DFT results

slab of Pca2_1 ZrO2(111) in contact on both sides with the (111) surface of short-circuited palladium electrodes, 6 cation monolayers, single-domain state, abrupt contacts to face-centred cubic Pd strained onto the film, P defined relative to centrosymmetric cubic fluorite
functional: RPBE on r²SCAN+rVV10 geometries
remark: the same calculation in r2SCAN+rVV10 missed its lab check; includes any change in the interface's bonding
Δφ_Bn on switching P from pointing toward the electrode to pointing away from it: 0.15 eV

short-circuited TiN(111)/Al0.67Sc0.33N(0001)/TiN(111) capacitor with a wurtzite film and Ti-terminated electrodes, 8 cation planes thick, ordered alloy with zigzag chains of the rarer cation, rock-salt TiN strained to fit the film, single domain, with Ga in place of all the outermost cations at its top interface, at the bottom electrode
functional: RPBE on r²SCAN+rVV10 geometries
remark: the same calculation in r2SCAN+rVV10 missed its lab check; the electrode is strained by up to 5.6%; an interface reacted; carriers spilled into the film in r2SCAN+rVV10, so barriers and fields reflect a pinned band edge, not the interface; includes any change in the interface's bonding
Δφ_Bn on switching P from pointing toward the electrode to pointing away from it: -1.31 eV

wurtzite Ga0.67Sc0.33N(0001) thin-film capacitor with its top and bottom Mo(110) electrodes shorted together, 8 cation planes, ordered, zigzag minority-cation chains, bcc Mo matched to film, single domain
functional: r²SCAN+rVV10
remark: this method missed its lab check; the electrode is strained by up to 5.2%; an interface reacted; includes any change in the interface's bonding
Δφ_Bn on switching P from pointing toward the electrode to pointing away from it: -0.13 eV
effective screening length of the metal–ferroelectric interface: -0.005 Å

zero-bias MIM junction of FE Hf0.5Zr0.5O2(001) (Pca2_1) with W(110) on both sides, 8 cation planes thick, ordered alloy, bcc W strained to fit the film, abrupt single-domain model, polarization counted from cubic fluorite, with Ru in place of the metal of the electrode's first plane at its top interface, at the top electrode
functional: PBEsol on r²SCAN+rVV10 geometries
remark: the same calculation in r2SCAN+rVV10 missed its lab check; an electrode reconstructed; includes any change in the interface's bonding
Δφ_Bn on switching P from pointing toward the electrode to pointing away from it: -0.50 eV

(001)-oriented polar orthorhombic Hf0.5Zr0.5O2 (space group Pca2_1) between short-circuited oxygen-terminated RuO2(100) electrodes, 8 cation planes thick, ordered alloy, rutile RuO2 strained to fit the film, abrupt single-domain model, polarization counted from cubic fluorite, with 1 O removed for each outermost cation at its top interface, at the bottom electrode
functional: r²SCAN+rVV10
remark: this method missed its lab check; an electrode reconstructed; sensitive to spin; includes any change in the interface's bonding
Δφ_Bn on switching P from pointing toward the electrode to pointing away from it: 1.73 eV
effective screening length of the metal–ferroelectric interface: 0.172 Å

slab of Pca2_1 Hf0.5Zr0.5O2(111) in contact on both sides with the (111) surface of short-circuited iridium electrodes, 6 cation planes thick, ordered alloy, fcc Ir strained to fit the film, abrupt single-domain model, polarization counted from cubic fluorite, with 1/2 F added for each outermost cation at its top interface, at the top electrode
functional: r²SCAN+rVV10
remark: this method missed its lab check; includes any change in the interface's bonding
Δφ_Bn on switching P from pointing toward the electrode to pointing away from it: -0.13 eV
effective screening length of the metal–ferroelectric interface: -0.016 Å

a shorted capacitor of polar (Pca21) Hf0.5Zr0.5O2 (001) between Si-ended CoSi2(001) electrodes, 8 cation planes thick, ordered alloy, fluorite-type CoSi2 strained to fit the film, abrupt single-domain model, polarization counted from cubic fluorite, with 1 O added for each outermost cation at its top interface, at the top electrode
functional: PBEsol with a finer k-mesh on r²SCAN+rVV10 geometries
remark: the same calculation in r2SCAN+rVV10 missed its lab check; the electrode is strained by up to 5.1%; an electrode reconstructed; includes any change in the interface's bonding
Δφ_Bn on switching P from pointing toward the electrode to pointing away from it: 0.31 eV

short-circuited capacitor of wurtzite Al0.67Sc0.33N (0001) between a Mo(110) bottom electrode and an Al(111) top electrode, 8 cation planes thick, ordered alloy with zigzag chains of the rarer cation, bcc Mo and fcc Al strained to fit the film, abrupt single-domain model, at the top electrode
functional: LDA on r²SCAN+rVV10 geometries
remark: the same calculation in r2SCAN+rVV10 missed its lab check; an electrode reconstructed; includes any change in the interface's bonding
Δφ_Bn on switching P from pointing toward the electrode to pointing away from it: -0.04 eV

zero-bias MIM junction of FE ZrO2(001) (Pca2_1) with W(110) on both sides, 8 cation planes thick, bcc W strained to fit the film, abrupt single-domain model, polarization counted from cubic fluorite, with 1/2 O removed for each outermost cation at its top interface, at the top electrode
functional: PBEsol on r²SCAN+rVV10 geometries
remark: the same calculation in r2SCAN+rVV10 missed its lab check; includes any change in the interface's bonding
Δφ_Bn on switching P from pointing toward the electrode to pointing away from it: 0.03 eV

Pca2_1 Hf0.5Zr0.5O2(001) ferroelectric capacitor with CoAl(110) top and bottom electrodes in short circuit, 8 cation planes in the ordered alloy film, lattice mismatch taken up by straining the CsCl-type CoAl, sharp-interface monodomain model, polarization relative to the cubic fluorite parent
functional: PBEsol on r²SCAN+rVV10 geometries
remark: the same calculation in r2SCAN+rVV10 missed its lab check; the electrode is strained by up to 6.9%; sensitive to spin; includes any change in the interface's bonding
Δφ_Bn on switching P from pointing toward the electrode to pointing away from it: -1.07 eV

a shorted capacitor of polar (Pca21) ZrO2 (001) between Si-ended CoSi2(001) electrodes, 8 cation planes thick, fluorite-type CoSi2 strained to fit the film, abrupt single-domain model, polarization counted from cubic fluorite
functional: LDA on r²SCAN+rVV10 geometries
remark: the same calculation in r2SCAN+rVV10 missed its lab check; includes any change in the interface's bonding
Δφ_Bn on switching P from pointing toward the electrode to pointing away from it: -0.08 eV

zero-bias MIM junction of FE HfO2(111) (Pca2_1) with Ru(0001) on both sides, 6 cation planes thick, hcp Ru strained to fit the film, abrupt single-domain model, polarization counted from cubic fluorite, with 1 O removed for each outermost cation at its top interface, at the top electrode
functional: PBEsol on r²SCAN+rVV10 geometries
remark: the same calculation in r2SCAN+rVV10 missed its lab check; includes any change in the interface's bonding
Δφ_Bn on switching P from pointing toward the electrode to pointing away from it: 0.23 eV

(001)-oriented polar orthorhombic Hf0.5Zr0.5O2 (space group Pca2_1) between short-circuited titanium-terminated TiN(111) electrodes, 8 cation planes thick, ordered alloy, rock-salt TiN strained to fit the film, abrupt single-domain model, polarization counted from cubic fluorite, with 1/2 H added for each outermost cation at its top interface, at the top electrode
functional: r²SCAN+rVV10
remark: this method missed its lab check; includes any change in the interface's bonding
Δφ_Bn on switching P from pointing toward the electrode to pointing away from it: -0.47 eV
effective screening length of the metal–ferroelectric interface: -0.039 Å

zero-bias MIM junction of FE Hf0.5Zr0.5O2(111) (Pca2_1) with Ru(0001) on both sides, 6 cation planes thick, ordered alloy, hcp Ru strained to fit the film, abrupt single-domain model, polarization counted from cubic fluorite, with Hf in place of all the outermost cations at its top interface, at the top electrode
functional: LDA on r²SCAN+rVV10 geometries
remark: the same calculation in r2SCAN+rVV10 missed its lab check; includes any change in the interface's bonding
Δφ_Bn on switching P from pointing toward the electrode to pointing away from it: -0.15 eV

short-circuited Ru(0001)/wurtzite Al0.67Sc0.33N(0001)/Ru(0001) capacitor, 8 cation planes thick, ordered alloy with zigzag chains of the rarer cation, hcp Ru strained to fit the film, abrupt single-domain model, with 2/3 N added for each outermost cation at its top interface, at the top electrode
functional: RPBE on r²SCAN+rVV10 geometries
remark: the same calculation in r2SCAN+rVV10 missed its lab check; includes any change in the interface's bonding
Δφ_Bn on switching P from pointing toward the electrode to pointing away from it: 0.27 eV

(001)-oriented polar orthorhombic Hf0.5Zr0.5O2 (space group Pca2_1) between short-circuited nitrogen-terminated ZrN(111) electrodes, 8 cation layers, ordered alloy, rock-salt ZrN strained to match the film, abrupt interfaces, single domain, polarization referenced to cubic fluorite
functional: RPBE on r²SCAN+rVV10 geometries
remark: the same calculation in r2SCAN+rVV10 missed its lab check; the electrode is strained by up to 6.7%; an electrode reconstructed; includes any change in the interface's bonding
Δφ_Bn on switching P from pointing toward the electrode to pointing away from it: -0.50 eV

a shorted capacitor of polar (Pca21) HfO2 (001) between C-ended TaC(111) electrodes, 8 cation planes thick, rock-salt TaC strained to fit the film, single domain, polarization counted from cubic fluorite
functional: r²SCAN+rVV10
remark: this method missed its lab check; an electrode reconstructed; an interface reacted; includes any change in the interface's bonding
Δφ_Bn on switching P from pointing toward the electrode to pointing away from it: -0.87 eV
effective screening length of the metal–ferroelectric interface: -0.059 Å

zero-bias MIM junction of FE Hf0.5Zr0.5O2(001) (Pca2_1) with Mo(110) on both sides, 8 cation planes thick, ordered alloy, bcc Mo strained to fit the film, abrupt single-domain model, polarization counted from cubic fluorite, with Nb in place of the metal of the electrode's first plane at its top interface, at the bottom electrode
functional: r²SCAN+rVV10
remark: this method missed its lab check; includes any change in the interface's bonding
Δφ_Bn on switching P from pointing toward the electrode to pointing away from it: -0.07 eV
effective screening length of the metal–ferroelectric interface: -0.006 Å

a shorted capacitor of polar (Pca21) HfO2 (001) between RuAl(110) electrodes, 8 cation planes thick, CsCl-type RuAl strained to fit the film, abrupt single-domain model, polarization counted from cubic fluorite
functional: r²SCAN+rVV10
remark: this method missed its lab check; includes any change in the interface's bonding
Δφ_Bn on switching P from pointing toward the electrode to pointing away from it: -0.66 eV
effective screening length of the metal–ferroelectric interface: -0.047 Å

a shorted capacitor of wurtzite Al0.67Sc0.33N (0001) between Mo(110) electrodes, 8 cation planes thick, ordered alloy with zigzag chains of the rarer cation, bcc Mo strained to fit the film, single domain, with 1/3 F added for each outermost cation at its top interface, at the top electrode
functional: RPBE on r²SCAN+rVV10 geometries
remark: the same calculation in r2SCAN+rVV10 missed its lab check; an interface reacted; includes any change in the interface's bonding
Δφ_Bn on switching P from pointing toward the electrode to pointing away from it: -0.27 eV

a shorted capacitor of polar (Pca21) HfO2 (001) between Hf(0001) electrodes, 8 cation planes thick, hcp Hf strained to fit the film, abrupt single-domain model, polarization counted from cubic fluorite
functional: r²SCAN+rVV10
remark: this method missed its lab check; the electrode is strained by up to 5.6%; includes any change in the interface's bonding
Δφ_Bn on switching P from pointing toward the electrode to pointing away from it: -0.62 eV
effective screening length of the metal–ferroelectric interface: -0.045 Å

shorted capacitor of tetragonal (P4mm) BaTiO3 (001) between Ru(0001) electrodes, 11 cation planes thick, ending in BaO, hcp Ru strained to fit the film, single domain
functional: PBEsol with a finer k-mesh on r²SCAN+rVV10 geometries
remark: the same calculation in r2SCAN+rVV10 missed its lab check; an interface reacted; includes any change in the interface's bonding
Δφ_Bn on switching P from pointing toward the electrode to pointing away from it: -0.14 eV

wurtzite AlN(0001) thin-film capacitor with its top and bottom Pt(111) electrodes shorted together, 8 cation planes thick, fcc Pt strained to fit the film, abrupt single-domain model, with 1 N removed and 1 O added for each outermost cation at its top interface, at the bottom electrode
functional: RPBE on r²SCAN+rVV10 geometries
remark: the same calculation in r2SCAN+rVV10 missed its lab check; an electrode reconstructed; includes any change in the interface's bonding
Δφ_Bn on switching P from pointing toward the electrode to pointing away from it: -0.07 eV

short-circuited RhAl(001)/Zn0.67Mg0.33O(0001)/RhAl(001) capacitor with a wurtzite film and Rh-terminated electrodes, thickness 8 cation layers, zigzag-chain ordering of the minority cation, RhAl in the CsCl structure strained to the film's in-plane lattice, single domain, abrupt interfaces
functional: RPBE on r²SCAN+rVV10 geometries
remark: the same calculation in r2SCAN+rVV10 missed its lab check; the electrode is strained by up to 5.8%; a band edge may be pinned at the Fermi level; includes any change in the interface's bonding
Δφ_Bn on switching P from pointing toward the electrode to pointing away from it: -0.24 eV

wurtzite Al0.67Sc0.33N(0001) thin-film capacitor with its top and bottom Pt(111) electrodes shorted together, 8 cation planes thick, ordered alloy with zigzag chains of the rarer cation, fcc Pt strained to fit the film, abrupt single-domain model, with Hf in place of all the outermost cations at its top interface, at the top electrode
functional: LDA on r²SCAN+rVV10 geometries
remark: the same calculation in r2SCAN+rVV10 missed its lab check; includes any change in the interface's bonding
Δφ_Bn on switching P from pointing toward the electrode to pointing away from it: 1.37 eV

slab of Pca2_1 Hf0.5Zr0.5O2(111) in contact on both sides with the (111) surface of short-circuited rhodium electrodes, 6 cation planes thick, ordered alloy, fcc Rh strained to fit the film, abrupt single-domain model, polarization counted from cubic fluorite, with 1/2 N added for each outermost cation at its top interface, at the top electrode
functional: TASK on r²SCAN+rVV10 geometries
remark: the same calculation in r2SCAN+rVV10 missed its lab check; includes any change in the interface's bonding
Δφ_Bn on switching P from pointing toward the electrode to pointing away from it: 0.34 eV

slab of Pca2_1 Hf0.5Zr0.5O2(111) in contact on both sides with the (111) surface of short-circuited platinum electrodes, 6 cation planes thick, ordered alloy, fcc Pt strained to fit the film, abrupt single-domain model, polarization counted from cubic fluorite, with W in place of all the outermost cations and 1 O added for each outermost cation at its top interface, at the bottom electrode
functional: PBEsol on r²SCAN+rVV10 geometries
remark: the same calculation in r2SCAN+rVV10 missed its lab check; an electrode reconstructed; sensitive to spin; includes any change in the interface's bonding
Δφ_Bn on switching P from pointing toward the electrode to pointing away from it: -0.03 eV

(001)-oriented polar orthorhombic ZrO2 (space group Pca2_1) between short-circuited titanium-terminated TiN(111) electrodes, 8 cation planes thick, rock-salt TiN strained to fit the film, abrupt single-domain model, polarization counted from cubic fluorite, with 1/2 O removed for each outermost cation at its top interface, at the bottom electrode
functional: spin-polarized r²SCAN+rVV10 on geometries relaxed without spin
remark: the same calculation in r2SCAN+rVV10 missed its lab check; a band edge is near the Fermi level in r2SCAN+rVV10, so carriers may spill into the film; electrons in the film probably pin an interface's barrier; includes any change in the interface's bonding
Δφ_Bn on switching P from pointing toward the electrode to pointing away from it: 0.24 eV

a shorted capacitor of polar (Pca21) ZrO2 (111) between Ru(0001) electrodes, 6 cation planes thick, hcp Ru strained to fit the film, abrupt single-domain model, polarization counted from cubic fluorite, with 1/2 O removed and 1/2 N added for each outermost cation at its top interface, at the top electrode
functional: r²SCAN+rVV10
remark: this method missed its lab check; includes any change in the interface's bonding
Δφ_Bn on switching P from pointing toward the electrode to pointing away from it: 0.09 eV
effective screening length of the metal–ferroelectric interface: 0.013 Å

wurtzite Ga0.67Sc0.33N(0001) thin-film capacitor with its top and bottom Pd(111) electrodes shorted together, 8 cation layers, ordered zigzag chains of the minority cation, mismatch taken up by straining the fcc Pd, abrupt interfaces, no domain walls
functional: r²SCAN+rVV10
remark: this method missed its lab check; includes any change in the interface's bonding
Δφ_Bn on switching P from pointing toward the electrode to pointing away from it: 0.15 eV
effective screening length of the metal–ferroelectric interface: 0.006 Å

Pca2_1 Hf0.5Zr0.5O2(001) ferroelectric capacitor with RuAl(110) top and bottom electrodes in short circuit, 8 cation planes thick, ordered alloy, CsCl-type RuAl strained to fit the film, abrupt single-domain model, polarization counted from cubic fluorite, with 1/2 O added and 1/2 H added for each outermost cation at its top interface, at the top electrode
functional: PBEsol with a finer k-mesh on r²SCAN+rVV10 geometries
remark: the same calculation in r2SCAN+rVV10 missed its lab check; includes any change in the interface's bonding
Δφ_Bn on switching P from pointing toward the electrode to pointing away from it: -0.25 eV

tetragonal P4mm PbZr0.5Ti0.5O3(001) ferroelectric capacitor with Au(001) electrodes under short-circuit boundary conditions, 16 cation planes thick, ending in (Zr,Ti)O2 below and PbO above, ordered alloy, fcc Au strained to fit the film, abrupt single-domain model, at the top electrode
functional: r²SCAN+rVV10
remark: this method missed its lab check; sensitive to the k-mesh; includes any change in the interface's bonding
Δφ_Bn on switching P from pointing toward the electrode to pointing away from it: 1.46 eV
effective screening length of the metal–ferroelectric interface: 0.092 Å